DFT results

We ran SevenNet-l3i5 (machine-learned potential) on InPS₃ in Immm, No. 71 and found that its volume is 27 Å³ per atom.